Computed values

At the PBE0 level, HfZr$_2$TiO$_8$ (space group No. 35) shows a calculated energy band gap of 5.0 eV.
At the LDA level, Al$_4$SbP$_3$ (space group No. 38) shows a calculated energy band gap of 0.3 eV.
At the PBEsol level, Ca$_2$Au$_2$PSb (space group No. 156) (at a pressure of 3 GPa) shows a lowest zone-center optical phonon frequency (negative if imaginary) of 58.69 1/cm.
According to HSE06, NiCu$_2$In (space group No. 123) has a density of states within about 0.2 eV of the Fermi energy of 0.298 states/eV per atom and a mean Fermi velocity ⟨v$_F$⟩ of 9.556 10⁵ m/s.
At the HSE06 level, Cs$_2$Li$_4$Br$_3$Cl$_3$ (space group No. 23) shows a calculated energy band gap of 6.1 eV.
According to rigid-ion Morse (force field), Ba$_3$Zr$_2$SnO$_9$ (space group No. 164) (remark: without LO-TO splitting) has a maximum zone-center phonon frequency (no LO-TO splitting) of 897 1/cm.
At the r2SCAN+rVV10 level, Ti$_2$Ru$_4$IrAl$_3$ (space group No. 99) shows a formation energy from the elements of -0.9 eV per atom.
According to SevenNet-0 (machine-learned potential), CdHgIn$_2$F$_{10}$ (space group No. 2) (remark: without LO-TO splitting) has a maximum zone-center phonon frequency (no LO-TO splitting) of 511 1/cm.
According to PET-OMAD-S (machine-learned potential), La2InSi2 (space group Immm) has a Hill shear modulus of 34.64 GPa, a Young's modulus E in the Hill approximation of 89.04 GPa, an isotropic Poisson ratio (VRH) of 0.285, a polycrystalline longitudinal sound velocity of 4.312 km s⁻¹, a polycrystalline transverse sound velocity of 2.364 km s⁻¹ and a Debye characteristic temperature from elastic data of 271.9 K.
According to HSE06, SrCaSc$_2$As$_2$O$_2$ (space group No. 6) has a formation energy from the elements of -2.3 eV per atom.
At the PBEsol level, Cs2Rb2KNa3S4 (space group Fmm2) shows a conduction-band effective mass of 0.28 m0.
At the PET-OMat-S (machine-learned potential) level, Sr$_2$PdSe (space group No. 166) shows a Hill shear modulus of 19.77 GPa, a Young's modulus E in the Hill approximation of 49.81 GPa, a C11 of 59.13 GPa, a C12 of 18.72 GPa, a C13 of 24.40 GPa and a C33 of 57.53 GPa.
According to vdW-DF3-opt1, Cr4Zn (space group I4/m) has an atomic volume of 12 Å^3/atom.
At the PET-OMat-S (machine-learned potential) level, bcc wolfram (+1% uniaxial strain parallel to [111]) shows a strain energy of 1.761 meV atom⁻¹ and an axial stress under uniaxial loading (tensile positive) of 3.407 GPa.
According to r2SCAN, TaTiFe$_4$ (space group No. 216) (remark: doubtful) has a lowest zone-center optical phonon frequency (negative if imaginary) of 136.5 1/cm.
At the PBEsol+D3(BJ) level, AgAl$_3$As$_2$Te$_2$ (space group No. 115) (+0.8% (100) biaxial strain) shows an atomic volume of 26 Å^3/atom.